Formula, Space group, Method, L* value, CIELAB a*, b* value, C* value in CIELAB color space
HfZr2Zn, No. 123, DFT (r2SCAN), 81, 1, 14, 14
CaMgAu2Ga, No. 119, DFT (r2SCAN), 90, -1, 17, 17
NiCu2Zn, P4/mmm, DFT (r2SCAN), 86, -3, 3, 4
Ca2InGa2, Cmmm, DFT (r2SCAN), 83, -2, 10, 10
MoPd5Au4, P4/mmm, DFT (r2SCAN), 82, 2, 4, 4
YRh2PdB, P4/mmm, DFT (r2SCAN), 81, -2, 2, 3
MgCuP, P-62m, DFT (r2SCAN), 74, -3, -5, 6
ZrNiRhIn, F-43m, DFT (r2SCAN), 73, -7, -4, 8
La3Mg2Au3Al, No. 38, DFT (r2SCAN), 82, -1, 6, 6
Sc4Rh5Al, No. 123, DFT (r2SCAN), 74, 2, 16, 16
ThBe13, No. 226, DFT (r2SCAN), 75, -1, 0.00, 1
Y5Co2B6, No. 166, DFT (r2SCAN), 76, -1, -3, 3